DFT results

At the r²SCAN+SOC level, Y₂Pd₂In (space group #127) (with the lattice vectors of Np₂Pd₂In) shows a calculated energy band gap of 0.00 eV.